Cu2Sc2S3Te (C2) was studied in vdW-DF3-opt2, where its formation energy equals -1.19 eV per atom.
Within HSE, ZrNbTiN₃ (P-3m1) (remark: doubtful: it includes the strain energy of another functional's geometry) is found to have a formation energy of -1.56 eV per atom.